Simulation summary

The (110) face of Sc3Se2Te2 [C2/m, no. 12] (11.1 Å film) was studied in v2-sregTM, where its WF equals 4.2 eV.
Within r²SCAN+SOC, the (001) face of CaLaSe2 [I41/amd, no. 141] (14.8 Å film) is found to have a WF of 2.2 eV.
Within r²SCAN+SOC, the (110) surface of WN [Pm-3m] (3.9 Å film) is found to have a WF of 3.9 eV. When WN (phase not stated) is measured, the work function is 5 eV (capacitor top electrode material).
A sheet of Mo2S5SeTi [Cm, no. 8] (2 layers) was studied in rVV10 (remark: doubtful), where its WF equals 6.0 eV.